Calculated properties

formula	system	method	remark	result
Si dangling bond back-bonded to two Si and one O near the interface of the Hf₀.₅Zr₀.₅O₂/SiO₂/Si(001) stack	0.5 Å into the Si from interface 4, the lower (001) face of Si against SiO2, Fermi level at the VBM of Si, against H2 molecules	HISS	one site in one model; not checked against measurements	defect formation energy at charge +1, measured from the H-passivated configuration of the site 1.08 eV; defect formation energy at charge 0, measured from the H-passivated configuration of the site 1.44 eV; defect formation energy at charge -1, measured from the H-passivated configuration of the site 2.89 eV
the gas-phase reaction Re(CF3)(CO)5 → Re(CF3)(CO)4 + CO	-	a collision-limit estimate on CCSD(T)//PBE0-D3(BJ)	not checked against measurements	log10 of the upper limit to the high-pressure-limit rate constant (s⁻¹) at 200 °C -1.0; log10 of the upper limit to the high-pressure-limit rate constant (s⁻¹) at 300 °C 2.3; log10 of the upper limit to the high-pressure-limit rate constant (s⁻¹) at 400 °C 4.5
InGaZnO₄ in a low-density amorphous state at 4.75 g/cm³	O atom (bonded to 2 Ga and 1 Zn; 2.58 Å from the defect) at an O vacancy (charge +2; the missing O was bonded to 2 In and 1 Ga; nearest metals In at 2.2 Å, Ga at 2.3 Å, Zn at 2.8 Å and In at 3.3 Å)	r²SCAN	not checked against measurements; a learned potential made the glass; includes a lasting rearrangement of the glass; without the cell's charged background, about 0.2 eV higher per unit of positive charge; with the core hole its sign may differ	initial-state O 1s core-level binding energy shift relative to the O average in the defect-free film 0.33 eV; initial-state chemical shift of the O 1s XPS binding energy from the same atom's defect-free value 0.23 eV
uncovered (110) face of molybdenum	C atom (in C5H15N2Si; bonded to 3 H and Si) of reacted SiMe2(NMe2)2 (split into C5H15N2Si (on Mo) and CH3 (on Mo)), coverage = 0.89/nm2	r2SCAN ΔSCF on r2SCAN+rVV10 geometries	not checked against measurements; other products may be lower	E_B(C 1s) + Φ(adsorbate-free surface) − E_B(C 1s, C bonded to 3 H and Si in SiMe2(NMe2)2 gas) -0.94 eV; initial-state part of the C 1s shift (relative to C bonded to 3 H and Si in gaseous SiMe2(NMe2)2, after adding the adsorbate-free surface's work function) 1.36 eV; final-state (screening) part of the C 1s shift (relative to C bonded to 3 H and Si in gaseous SiMe2(NMe2)2, after adding the adsorbate-free surface's work function) -2.30 eV
α-cristobalite SiO2(101) with 4.9 single silanols per nm²	O atom (in C4H11O3Si; bonded to C and Si) of the adsorbed product of the step O-Si(OEt)3* + H2O → O-Si(OH)(OEt)2* + EtOH (earlier: Si(OEt)4 binds at O-H and loses OEt as EtOH), coverage 0.61 per nm²	r2SCAN+rVV10	the product may have lower forms	interatomic distance between bonded O and C atoms 1.44 Å; interatomic distance between bonded O and Si atoms 1.61 Å; z − z(top heavy atom of the adsorbate-free surface) 2.1 Å
atomic nitrogen adsorbed on the clean (111) facet of Pt	adsorbate loading of 0.94 per nm²	vdW-DF2	-	shortest bond from adsorbate N to surface Pt 1.96 Å
gas-phase reaction Mn(C5Me5)2 → Mn(C5Me5) + C5Me5	-	a collision-limit estimate on ωB97M-V//PBE0-D3(BJ)	not checked against measurements; the functionals disagree widely	log10 of the upper limit to the high-pressure-limit rate constant (s⁻¹) at 200 °C -13.5; log10 of the upper limit to the high-pressure-limit rate constant (s⁻¹) at 300 °C -7.3; log10 of the upper limit to the high-pressure-limit rate constant (s⁻¹) at 400 °C -2.9
amorphous indium gallium zinc oxide with an atomic ratio of In:Ga:Zn = 1:3:6	Zn atom (bonded to 5 O; 3.51 Å from the defect) at an O vacancy holding one H (charge -1; as H on metal; the missing O was bonded to 1 In, 1 Ga and 2 Zn; nearest metals Ga at 1.9 Å, Zn at 2.0 Å, Zn at 2.3 Å, In at 2.9 Å and Zn at 3.5 Å)	r²SCAN	not checked against measurements; a learned potential made the glass; it may ionize in a larger cell; metals trap two of the electrons, and in HSE06 such forms are almost never as stable as charge +1; without the cell's charged background, about 0.2 eV higher per unit of positive charge; with the core hole its sign may differ	initial-state Zn 1s core-level binding energy shift relative to the Zn average in the defect-free film -0.05 eV; initial-state chemical shift of the Zn 1s XPS binding energy from the same atom's defect-free value -0.15 eV